According to GGA-PBEsol, Y2Hf2O7 (yttrium hafnate) (C2/m, no. 12) has a lattice constant a of 6.858 Å, a lattice constant b of 9.419 Å, a lattice constant c of 5.516 Å, a density of 6.118 g/cm³, a mean distance to the nearest neighbour of 2.009 Å and a β of the conventional cell of 99.85 °.
At the GGA-PBEsol level, Mg3Pt2Al intermetallic (Fd-3m, no. 227) shows a density of states within about 0.4 eV of the Fermi level of 0.372 states/eV per atom.